The recoil ejection of Si from the surface of F/Si(100)-(2×1) (two F per dimer, one on each atom) (outward normal kick of 13.61 eV, Si site with 4 Si-Si bonds to the surface, 2.71 Å down from the uppermost atom, 1.18 nm² surface cell at 0 K, one trajectory) was studied in r²SCAN molecular dynamics, where its instantaneous E_k of Si in the surface-normal direction at 55.36 fs equals 2.97 eV, its instantaneous E_k of Si in the surface-normal direction at 67.39 fs equals 2.39 eV, its instantaneous E_k of Si in the surface-normal direction at 78.66 fs equals 1.90 eV, its instantaneous E_k of Si in the surface-normal direction at 93.81 fs equals 1.56 eV and its instantaneous E_k of Si in the surface-normal direction at 110.54 fs equals 1.32 eV.